DFT-LDA gives Zr₆SiGe₅ (C2, monoclinic) (remark: doubtful: it includes the strain energy of another functional's geometry) a mixing enthalpy with respect to Cmcm ZrSi and Cmcm ZrGe of 3.931 meV per atom.